MACE-MPA-0 (machine-learned potential) gives a neutral vacant Al site (site 2 of 4) in Al₇GaN₈ (space group Fmm2) (48-atom host supercell, chemical potentials taken from the elemental phases) a ΔEf of 6.62 eV. DFT (PBEsol) predicts that a neutral Ge vacancy (site 2 of 6) in Ge3Si (space group P-1) (32-atom cell, Si-rich) (remark: doubtful: it relaxed to a cell whose proportions differ from the given one's by over 8%) has a ΔEf of 2.26 eV. r2SCAN+rVV10 predicts that a neutral B antisite on the Al site in Al₂BFe₆ (space group P6̄2m) (27-atom host supercell, chemical potentials taken from the elemental phases) has a ΔEf of 0.83 eV. r2SCAN+rVV10 gives a neutral vacant Sc site (7-fold site) in SSc₂Si (space group Cmcm) (32-atom host supercell, chemical potentials taken from the elemental phases) a ΔEf of 2.98 eV.